Calculations on a surface Ni atom (bonded to 5 Si, and to I of the adsorbate; level with the adsorbate-free surface's top heavy atom) beside reacted SiH2I2 (split into SiH2 (on Ni and Si), I (on Ni) and I (on Si)) on bare Pnma-NiSi(010) (shortest cell edge along b) (coverage 0.89 × 10¹⁴ cm⁻²) with r2SCAN+rVV10 (remark: the thin slab distorts; the surface is metastable, as it has a lower form; other products may be lower) yield a min. Ni-Si bond distance of 2.31 angstrom, a length of the longest nickel–silicon bond of 2.71 angstrom and a d(Ni–I_ads) of 2.72 angstrom.